Computed values

| crystal | symmetry | system | method | remark | result |
|---|---|---|---|---|---|
| freestanding (010)-oriented ZrO2 thin film 6 cation layers thick, cut from the ferroelectric orthorhombic Pca2_1 phase | - | polar axis c, 2×1 cell, bare, doped with 1 Si for Zr per 54 Å² cell, dopants in the outermost cation layer | r2SCAN+rVV10 | not checked against measurements | mean change on doping in the bond vectors of cation layer 1 (counted from the face near the dopants) 0.45 Å; mean change on doping in the bond vectors of cation layer 2 (counted from the face near the dopants) 0.22 Å; mean change on doping in the bond vectors of cation layer 3 (counted from the face near the dopants) 0.07 Å; mean change on doping in the bond vectors of cation layer 4 (counted from the face near the dopants) 0.02 Å; mean change on doping in the bond vectors of cation layer 5 (counted from the face near the dopants) 0.01 Å; mean change on doping in the bond vectors of cation layer 6 (counted from the face near the dopants) 0.01 Å |
| Ta | Im-3m | interstitial B, most stable site, B next to 6 Ta, B taken from B2H6 with release of H2 | RPBE on rescaled r2SCAN geometries | the same calculation in r2SCAN missed its lab check on heats of solution | solution energy (without zero-point energy) 0.12 eV; solution energy (with zero-point energy from r2SCAN) -0.18 eV |
| hydroxyl-covered monoclinic ZrO2(-111) with a bridging OH density of 4.5 × 10¹⁴ cm⁻² | - | N atom (bonded to 2 C and Si) of intact adsorbed SiH3(NiPr2), coverage 0.75 per nm² | r2SCAN ΔSCF on r2SCAN+rVV10 geometries | its lab check passed, but had no case like this; a bond of the surface opens | core-level N 1s binding energy (from the vacuum level of the adsorbate-free surface, calibrated to one measured line) 401.94 eV |
| gas-phase dissociative ionization e⁻ + MnCp(CO)2(CNMe) → MnCp(CO)2 + CNMe⁺ + 2 e⁻ | - | CNMe: methyl isocyanide | PBE0-D3(BJ)//ωB97X-D3(BJ) | the double hybrid and the other functionals disagree; a ground state's spin is unsure | thermochemical threshold energy at 0 K 13.17 eV |
| bilayer of H-WSTe (S-W-Te from the bottom) in AbA CbC stacking | - | sites lettered from the bottom, anions in capitals | rev-vdW-DF2 with spin-orbit coupling | not checked against measurements; rough, as the gap is nearly or fully closed | valence band maximum relative to the vacuum above (at 0.03 of the way from Γ to K) -3.374 eV; share of the valence band maximum on layer 1 from the bottom 97 %; share of the valence band maximum on layer 2 from the bottom 3 %; conduction band minimum relative to the vacuum above (at 0.56 of the way from Γ to K) -3.335 eV; share of the conduction band minimum on layer 1 from the bottom 4 %; share of the conduction band minimum on layer 2 from the bottom 96 % |
| amorphous InGaZnO4 generated with a cooling rate of 3 K/ps | - | Zn atom (bonded to 5 O; 3.84 Å from the defect) at an O vacancy holding one H (charge -1; as H on metal; the missing O was bonded to 1 In, 1 Ga and 1 Zn; nearest metals Ga at 1.6 Å, In at 1.9 Å, Zn at 1.9 Å, Ga at 3.2 Å and In at 3.5 Å) | r²SCAN | not checked against measurements; a learned potential made the glass; metals trap two of the electrons, and in HSE06 such forms are almost never as stable as charge +1; includes a lasting rearrangement of the glass; without the cell's charged background, about 0.2 eV higher per unit of positive charge; with the core hole its sign may differ | initial-state Zn 1s binding-energy shift (relative to its element's mean in the defect-free film) 0.13 eV; initial-state Zn 1s binding-energy shift (relative to the same atom without the defect) -0.04 eV |
| bare Ru(0001) surface | - | band of the symmetric Ru-C stretch of CH2 bonded to C and three Ru (mixed with the skeletal bend at Ru bonded to C and 9 Ru; one mode per cell) at the reacting site before the step Et* → CH2=CH2* + H* (earlier: Et is adsorbed alone), 1.0 nm² cell | PBEsol | - | mean length of the stretching bonds 2.173 Å |
| non-crystalline In–Ga–Zn oxide with [In]:[Ga]:[Zn] = 3:2:1 | - | Ga atom (bonded to 5 O; to 4 O without the defect; 2.63 Å from the defect) at an O vacancy holding two H (charge +2; as one H on metal and a hydroxyl; the missing O was bonded to 3 In and 1 Ga; nearest metals In at 2.1 Å, In at 2.2 Å, Ga at 2.4 Å, In at 2.4 Å and Ga at 3.7 Å) | r²SCAN | not checked against measurements; a learned potential made the glass; without the cell's charged background, about 0.2 eV higher per unit of positive charge; with the core hole its sign may differ | initial-state Ga 1s binding-energy shift (relative to its element's mean in the defect-free film) -0.12 eV; initial-state Ga 1s binding-energy shift (relative to the same atom without the defect) 0.06 eV |
| non-crystalline In–Ga–Zn oxide with [In]:[Ga]:[Zn] = 3:1:1 | - | O atom (neighbours Zn at 1.86 Å (which has 3 O), Zn at 1.93 Å (4 O), Zn at 1.94 Å (4 O); 3.38 Å from the defect) at an O vacancy with one H 3.9 Å away (charge -1; as H on metal; the missing O was bonded to 2 In and 1 Zn; the metals nearest to the vacant site are Ga at 1.1 Å, Zn at 1.8 Å, Zn at 2.0 Å, In at 3.3 Å and Zn at 3.4 Å) | HSE06 ΔSCF on r2SCAN geometries | not checked against measurements; a learned potential made the glass; it may ionize in a larger cell; metals trap two of the electrons, and in HSE06 such forms are almost never as stable as charge +1; without the cell's charged background, about 0.2 eV higher per unit of positive charge | core-level O 1s binding-energy shift (relative to its element's mean in the defect-free film) -0.62 eV |
| 4H-silicon carbide | P63mc, no. 186 | complex formed by the carbon self-interstitial and gallium at the silicon position, 4H polytype, charge 0, spin 1/2, on the quasi-cubic site of Si, about Cs symmetry, nucleus: Ga with 5 C at 1.96 to 2.21 Å, part of the defect, 2.2 Å from the atom with the most spin | HSE06 | - | quadrupole coupling eQVzz/h of ⁶⁹Ga 66.8 MHz; field-gradient asymmetry η 0.03; net spin on the atom (in its Voronoi cell) -0.001 electrons; net s spin on the atom (in its PAW sphere) -0.001 electrons; net p spin on the atom (in its PAW sphere) -0.003 electrons |
| amorphous oxide of In and Ga in the atomic ratio 1:2 | - | O atom (bonded to 3 Ga; 3.47 Å from the defect) at an O vacancy holding one H (charge +1; as H on metal; the missing O was bonded to 1 In and 3 Ga; nearest metals Ga at 1.9 Å, Ga at 1.9 Å, Ga at 2.4 Å, In at 2.7 Å and Ga at 3.2 Å) | r²SCAN | such values missed their lab check; a learned potential made the glass | quadrupole coupling C_Q of ¹⁷O 6.14 MHz; field-gradient asymmetry η 0.28 |
| LiNbO3 | R3c | cleavage on the (10-10) plane, LiNbO3-type structure, a corrugated cut whose sides interlock by 0.24 Å, with O outermost on one side and Li and O on the other | r2SCAN+rVV10 on r2SCAN geometries | not checked against measurements; a lower magnetic state may have been missed; may depend on the slab's thickness | rigid work of separation (both faces together, unrelaxed) 5.92 J/m² |
| m-hafnium oxide | - | complex formed by tin at the hafnium position and carbon at the oxygen position, on the O site with 3 Hf neighbours at a mean 2.08 Å, net spin 1 μB at charge +1 and 2 μB at charge 0 | HISS | one charge is never the lowest (negative U); the spin is unsure; such values missed their lab check | vertical photoionization energy (electron release from charge 0) 5.57 eV |
| Pca21-phase Hf0.5Zr0.5O2 doped with 6.25% Al and 3.12% Ti (cation-site basis) and containing 1.56% compensating O vacancies (O-site basis) | - | stress-free, one quasi-random Zr15Hf14Al2TiO63 cell, uniform polarization reversal through the tetragonal structure | LDA | not checked against measurements; the tetragonal structure is distorted | switching barrier 55.6 meV per formula unit; energy of the reversed state relative to the start, with the dopants left in place 40.8 meV per formula unit; spontaneous polarization (half the charge switched along c) 47.6 μC/cm² |
| zincblende gallium arsenide | F-43m, no. 216 | complex formed by hydrogen in an interstitial position and boron at the gallium position, charge 0, spin 1/2, about C3v symmetry, nucleus: As with 4 Ga at 2.44 to 2.46 Å, 3.74 Å from the atom with the most spin, mean of 3 alike | DD-PBE0 on HSE06 geometries | the isotropic part lacks core polarization | isotropic ⁷⁵As hyperfine coupling a 48.3 MHz; axial ⁷⁵As hyperfine coupling b (A∥ = a + 2b) 9.45 MHz |
| Ni3Si | Pm-3m | Sn migration by the vacancy mechanism, starting from Sn on Ni's site and a vacancy of Ni, whose lowest pair has Sn moved to Si's site | r²SCAN | not checked against measurements; an upper bound; activation energies built on it missed their lab check | migration barrier (in all three dimensions) 1.44 eV; top of the highest hop in which the guest moves (above the lowest guest-vacancy pair) 0.75 eV |
| pristine Co(0001) | - | surface Co atom (bonded to 9 Co, and to Ti of the adsorbate; 0.2 Å below the adsorbate-free surface's top heavy atom) beside intact adsorbed TiCl4, coverage 1.19 per nm² | RPBE ΔSCF on r2SCAN+rVV10 geometries | its lab check passed, but had no case like this; about the mean of a spin-split line | core-level Co 2p3/2 binding-energy shift (relative to the substrate's own line) 0.17 eV |
| (111)-oriented bixbyite In2O3 with a bare surface | - | F atom (bonded to C; one of 6 alike) of intact adsorbed hexafluoroacetylacetone (enol), coverage 0.56 per nm² | PBEsol ΔSCF on r2SCAN+rVV10 geometries | its lab check passed, but had no case like this | core-level F 1s binding energy (from the vacuum level of the adsorbate-free surface, calibrated to one measured line) 692.82 eV |
| hydrogen interstitial defect in amorphous In-Ga-Sn oxide of metal composition In:Ga:Sn = 4:1:1 | - | 155-atom sample no. 4 | HSE06 (relaxed in HSE06) + transition-state theory with r2SCAN prefactors | a learned potential made the glass; the activation energy is too high, to judge by measurements on In-Ga-Zn oxides | log10 of the defect's diffusivity in cm²/s (charge +1, at 100 °C) -20.8; log10 of the defect's diffusivity in cm²/s (charge +1, at 200 °C) -16.5; log10 of the defect's diffusivity in cm²/s (charge +1, at 300 °C) -13.7; log10 of the defect's diffusivity in cm²/s (charge +1, at 400 °C) -11.8 |
| bilayer of MoSiGeN4 (N-Si-N-Mo-N-Ge-N from the bottom) on MoSi2N4 with its upper layer shifted 5/6 of the cell's long diagonal from AbBcBbA AbBcBbA stacking | - | sites lettered from the bottom, anions in capitals, strained to a common lattice, AbBcBbA BcCaCcB is at 1/3 | r2SCAN+rVV10 | not checked against measurements | energy relative to AbBcBbA BcCaCcB stacking 39.86 meV per unit cell; interlayer spacing between the facing atomic planes 3.257 Å; electrostatic potential step (vacuum above minus below) -609.9 mV |
| Si on Hf's site near the interface of Hf0.5Zr0.5O2/SiO2 on Si(001) | - | 0.8 Å into the amorphous SiO2 from interface 2, the first interface of SiO2 with Hf0.5Zr0.5O2, at a site bonded to 5 O, Fermi level at the VBM of Si, against Si and hcp Hf | r²SCAN | one site in one model; not checked against measurements | formation energy (charge -1) 4.63 eV; formation energy (charge -2) 5.33 eV |
| non-crystalline In–Ga–Zn oxide with [In]:[Ga]:[Zn] = 2:1:1 | - | O atom (bonded to 1 In, 1 Ga and 1 Zn; 3.08 Å from the defect) at an O vacancy (charge +2; the missing O was bonded to 2 In, 1 Ga and 1 Zn; nearest metals In at 2.1 Å, Ga at 2.4 Å, In at 2.7 Å, Zn at 2.7 Å and In at 3.5 Å) | r²SCAN | not checked against measurements; a learned potential made the glass; without the cell's charged background, about 0.2 eV higher per unit of positive charge; with the core hole its sign may differ | initial-state O 1s binding-energy shift (relative to its element's mean in the defect-free film) -0.47 eV; initial-state O 1s binding-energy shift (relative to the same atom without the defect) 0.07 eV |
| the reaction ScCl3* + H* → ScCl2* + HCl* on Sc/Si-terminated ScSi(010) (axes c < a < b) | - | - | RPBE//rev-vdW-DF2 | freeing the products takes more than this barrier; the path's real top is probably higher; only an estimate, as no saddle converged; a reactant or product has no intact minimum | activation barrier from the separately adsorbed reactants 2.96 eV |
| a-SnO2 | - | reaction Sn-O + HCl → Sn-Cl + H-O of one molecule with one Sn-O bond, mean over 3 typical bonds | r2SCAN on r2SCAN+rVV10 geometries | the same calculation in r2SCAN+rVV10 missed its lab check on reaction energies; a learned potential made the glass; the search is unsure in glasses with a metal; many such bonds gave no path; at some sites the attacked bond doesn't fully break; at some sites it includes a lasting rearrangement of the glass | reaction energy (from the free gas and the empty glass, negative if favourable) 2.61 eV |